Computed values

* orthorhombic Ca$_3$AsN(100)/orthorhombic TlI(001) stack: r2SCAN+rVV10 with HSE06 band edges valence band discontinuity ΔE$_v$ (positive if higher in the film) 2.59 eV, conduction band discontinuity ΔE$_c$ (positive if higher in the film) 1.97 eV